According to r2SCAN+U, monoclinic V$_{2}$Co$_{2}$MgO$_{8}$ (Pm) has a valence band edge splitting ΔE$_{v}$ between spin channels of 0.09 eV and a CBM offset between the two spin channels of 0.02 eV.
According to DFT-r2SCAN, monoclinic TcMg$_{2}$Na$_{3}$O$_{6}$ (C2/m) has a valence band edge splitting ΔE$_{v}$ between spin channels of 1.68 eV and a CBM offset between the two spin channels of 0.84 eV.
At the DFT-r2SCAN level, orthorhombic AgBa$_{2}$F$_{6}$ (Cmce) shows a valence band edge splitting ΔE$_{v}$ between spin channels of 0.24 eV and a CBM offset between the two spin channels of 3.63 eV.
At the r2SCAN+rVV10 level, Tl3Ce2YS6 (C2/m) shows a valence band edge splitting ΔE$_{v}$ between spin channels of 1.02 eV and a CBM offset between the two spin channels of 0.28 eV.
At the r2SCAN+U level, triclinic vanadium(IV) oxyfluoride (VOF$_{2}$) (P1) shows a valence band edge splitting ΔE$_{v}$ between spin channels of 0.22 eV and a CBM offset between the two spin channels of 0.07 eV.
According to r2SCAN+rVV10, triclinic C$_{18}$H$_{28}$CuF$_{2}$N$_{4}$O$_{6}$ (P-1) has a valence band edge splitting ΔE$_{v}$ between spin channels of 0.44 eV and a CBM offset between the two spin channels of 0.53 eV.
At the DFT-r2SCAN level, cubic YbTlFr$_{2}$F$_{6}$ (Fm-3m) shows a valence band edge splitting ΔE$_{v}$ between spin channels of 0.33 eV and a CBM offset between the two spin channels of 3.87 eV.
At the r2SCAN+rVV10 level, cubic AmNaFr$_{2}$Cl$_{6}$ (Fm-3m) shows a valence band edge splitting ΔE$_{v}$ between spin channels of 1.64 eV and a CBM offset between the two spin channels of 2.57 eV.